First-principles data

Ti$_2$TaNbRu$_4$ [P4/mmm] (superlattice with a 1 + 1 repeat) was studied in MACE-MPA-0 (machine-learned potential), where its mean atomic volume equals 15 A^3/atom.
AlFe$_2$ [Fd$\bar{3}$m] was studied in DFT (PBE), where its near-Fermi-level density of states (DOS, window half-width ≈ 0.4 eV) equals 0.940 states/eV per atom, its spin polarisation near the Fermi level equals 13.83 % and its maximum local spin moment equals 1.693 Bohr magnetons.
A sheet of SnS2 was studied in PBE+D3(BJ), where its calculated lowest direct band-gap energy E$_{dir}$ equals 1.833 eV.
Within MACE-MPA-0+D3(BJ) (machine-learned potential), NaLiTaNbO$_6$ [R3] (superlattice with a 1 + 1 repeat) is found to have a ΔE$_f$ of -2.8 eV/atom.